compound & symmetry & system & theory & result & lab value \\
\hline
monoclinic ZnBaP & C2/m, No. 12 & - & r2SCAN & lattice constant a 11.84 Å; lattice constant b 4.172 Å; lattice constant c 6.739 Å; density 4.665 g/cm³; mean distance to the nearest neighbour 2.674 Å; β of the conventional cell 91.14 ° & - \\
monoclinic NbBaP$_2$O$_8$ & C2/m, No. 12 & S at the O position (site 2 of 3), 1 out of 24 & r2SCAN & lattice constant a 8.586 Å; lattice constant b 5.334 Å; lattice constant c 7.886 Å; mean distance from the doped site to its nearest neighbour 1.986 Å; change in volume per atom 2.578 % & - \\
triclinic Ga$_3$Zn$_7$ & P$\bar{1}$, No. 2 & - & PBEsol & lattice constant a 3.796 Å; lattice constant b 5.054 Å; lattice constant c 8.297 Å & - \\
RhCuZn6 & Pmm2 & - & r2SCAN & lattice constant a 4.262 Å; lattice constant b 5.288 Å; lattice constant c 4.735 Å & - \\
delafossite CoPdO$_2$ & R$\bar{3}$m, No. 166 & Cu at the Pd position, 1 out of 7 & r2SCAN & lattice constant a 2.823 Å; lattice constant c 17.67 Å; mean distance from the doped site to its 2 nearest neighbours 1.919 Å; change in volume per atom -0.668 % & - \\
orthorhombic Pd$_3$Sr$_2$AsP$_2$ & Immm, No. 71 & - & r2SCAN & lattice constant a 4.238 Å; lattice constant b 4.289 Å; lattice constant c 34.80 Å & - \\
tetragonal Hg$_4$BeSe$_5$ & I$\bar{4}$, No. 82 & P at the Se position (next to 4 Hg), 20% P substitution & r2SCAN & lattice constant a 9.283 Å; lattice constant c 5.954 Å; mean distance from the doped site to its 4 nearest neighbours 2.459 Å; change in volume per atom -2.909 % & - \\
orthorhombic RuSbP & Pmn2$_1$, No. 31 & - & PBEsol & lattice constant a 3.029 Å; lattice constant b 5.545 Å; lattice constant c 6.262 Å; density 8.014 g/cm³; mean distance to the nearest neighbour 2.422 Å; shortest distance between two atoms 2.344 Å & - \\
tetragonal ZnHg$_2$CdTe$_4$ & P$\bar{4}$2m, No. 111 & Sb at the Zn position, 1 out of 4 & r2SCAN & lattice constant a 6.502 Å; lattice constant c 6.566 Å; mean distance from the doped site to its 4 nearest neighbours 3.002 Å; change in volume per atom 3.457 % & - \\
tetragonal ordered WGe$_{0.2}$Si$_{1.8}$ & I4mm, No. 107 & Nb at the W position (site 1 of 5), 10% Nb substitution & r2SCAN & lattice constant a 3.227 Å; lattice constant c 39.42 Å; mean distance from the doped site to its 10 nearest neighbours 2.637 Å; change in volume per atom 0.750 % & - \\
rhombohedral RuCa$_3$O$_6$ & R$\bar{3}$, No. 148 & N at the O position (site 2 of 2), 1 out of 24 & r2SCAN & lattice constant a 9.337 Å; lattice constant c 10.87 Å; mean distance from the doped site to its nearest neighbour 1.690 Å; change in volume per atom 0.359 % & - \\
tetragonal Ti$_3$ZrHfN$_5$ & I4mm, No. 107 & C at the N position (next to 1 Hf, 4 Ti and 1 Zr), 10% C substitution & r2SCAN & lattice constant a 3.106 Å; lattice constant c 22.04 Å; mean distance from the doped site to its 6 nearest neighbours 2.208 Å; change in volume per atom 0.622 % & - \\
tetragonal NiHfY & P4/nmm, No. 129 & - & r2SCAN & lattice constant a 4.494 Å; lattice constant c 6.385 Å; density 8.398 g/cm³; mean distance to the nearest neighbour 2.612 Å; shortest distance between two atoms 2.570 Å & - \\
tetragonal AgAuHf & P4/nmm, No. 129 & Ni at the Au position, 1 out of 8 & r2SCAN & lattice constant a 3.425 Å; lattice constant c 9.434 Å; mean distance from the doped site to its 14 nearest neighbours 3.024 Å; change in volume per atom -1.280 % & - \\
lanthanum zirconate pyrochlore & - & Rh at the Zr position, 1 out of 8 & r2SCAN & lattice constant a 10.78 Å; mean distance from the doped site to its 6 nearest neighbours 2.027 Å; change in volume per atom -1.073 % & - \\
orthorhombic CrIrSc$_2$O$_8$ & Cmmm, No. 65 & - & r2SCAN & lattice constant a 6.464 Å; lattice constant b 6.658 Å; lattice constant c 6.170 Å & - \\
cubic PtMn$_3$ & Pm$\bar{3}$m, No. 221 & - & PBEsol & lattice constant a 3.592 Å & - \\
Ga6AlP5As2 & P1 & Si substituting for Ga (site 5 of 6), 1 in 12 & r2SCAN & lattice constant a 3.938 Å; lattice constant b 6.707 Å; lattice constant c 11.60 Å; mean distance from the doped site to its 4 nearest neighbours 2.306 Å; change in volume per atom -0.607 % & - \\
ZrNi5B2 & Immm & - & r2SCAN & lattice constant a 3.387 Å; lattice constant b 6.099 Å; lattice constant c 8.082 Å; density 8.082 g/cm³; mean distance to the nearest neighbour 2.098 Å; shortest distance between two atoms 2.009 Å & - \\
stannite-type copper zinc silicon sulfide & - & Cl at the S position, 1 out of 16 & r2SCAN & lattice constant a 5.304 Å; lattice constant c 10.45 Å; mean distance from the doped site to its 4 nearest neighbours 2.785 Å; change in volume per atom 2.655 % & - \\
cubic Mg$_2$GeO$_4$ (magnesium orthogermanate) & Fd$\bar{3}$m, No. 227 & Sr at the Mg position, 1 out of 8 & r2SCAN & lattice constant a 8.416 Å; mean distance from the doped site to its 6 nearest neighbours 2.319 Å; change in volume per atom 6.232 % & - \\
triclinic Pb$_3$SSe$_2$ & P$\bar{1}$, No. 2 & - & r2SCAN & lattice constant a 4.321 Å; lattice constant b 7.482 Å; lattice constant c 11.43 Å & - \\
tetragonal Cu$_2$ZnSnS$_4$ (CZTS) & I$\bar{4}$2m, No. 121 & - & HSE06 & lattice constant a 5.432 Å; lattice constant c 10.95 Å & a = 5.427, c = 10.848 Å (kesterite, powder, X-ray diffraction) \\
trigonal AgAlS$_2$ (silver aluminum sulfide) & P3m1, No. 156 & Hf at the Ag position, 1 out of 9 & PBEsol & lattice constant a 3.500 Å; lattice constant c 6.919 Å; mean distance from the doped site to its 4 nearest neighbours 2.519 Å; change in volume per atom 2.652 % & - \\
HfZr2S4Se2 & P-3m1 & As substituting for Se, 1 in 8 & r²SCAN+D3(BJ) & lattice constant a 3.687 Å; lattice constant c 17.82 Å; mean distance from the doped site to its 3 nearest neighbours 2.709 Å; change in volume per atom -0.923 % & - \\
tetragonal In$_7$P$_5$As$_2$ & I$\bar{4}$m2, No. 119 & Pb at the In position (site 2 of 4), 1 out of 14 & r2SCAN & lattice constant a 4.242 Å; lattice constant c 41.98 Å; mean distance from the doped site to its 4 nearest neighbours 2.742 Å; change in volume per atom 1.776 % & - \\
orthorhombic Ni$_2$PO$_5$ & Fddd, No. 70 & - & PBEsol & lattice constant a 7.461 Å; lattice constant b 7.484 Å; lattice constant c 11.70 Å & - \\
Zr8N3O2 & C2/m & Sn substituting for Zr (next to 2 N and 2 O), 1 in 16 & r2SCAN & lattice constant a 10.54 Å; lattice constant b 6.600 Å; lattice constant c 5.619 Å; mean distance from the doped site to its 4 nearest neighbours 2.593 Å; change in volume per atom 1.244 % & - \\
monoclinic In$_3$Sr$_7$O$_2$ & P2/m, No. 10 & Zn at the In position (next to 2 In and 10 Sr), 1 out of 6 & r2SCAN & lattice constant a 5.186 Å; lattice constant b 5.161 Å; lattice constant c 13.06 Å; mean distance from the doped site to its 12 nearest neighbours 3.601 Å; change in volume per atom -0.270 % & - \\
orthorhombic Ca$_2$SnO$_4$ (calcium orthostannate) & Pbam, No. 55 & Hf at the Ca position, 1 out of 8 & HSE06 & lattice constant a 5.729 Å; lattice constant b 9.772 Å; lattice constant c 3.298 Å; mean distance from the doped site to its 7 nearest neighbours 2.227 Å; change in volume per atom 1.315 % & - \\
tetragonal SnInAg$_2$Te$_4$ & I$\bar{4}$2m, No. 121 & Ti at the Sn position, 1 out of 4 & r2SCAN & lattice constant a 6.534 Å; lattice constant c 12.95 Å; mean distance from the doped site to its 4 nearest neighbours 2.716 Å; change in volume per atom -1.678 % & - \\
Rh3Co4 & I4/mmm & - & PBEsol & lattice constant a 2.604 Å; lattice constant c 24.55 Å & - \\